Simulation summary

A surface Si atom (bonded to H and 2 Si, and to O of the adsorbate; 1.4 Å below the adsorbate-free surface's top heavy atom) beside reacted N2O (split into N2 (with no bond to the surface) and O (on Si)) on Si(100)-(2×1), with one OH and one H on each dimer, and every OH on the same side of the row (coverage 0.85 per nm²) was studied in r²SCAN on r²SCAN+rVV10 geometries (remark: other products may be lower), where its Bader charge of Si (ground state) equals 1.51 e and its Bader charge of Si (with the core hole, counting its charge) equals 0.50 e.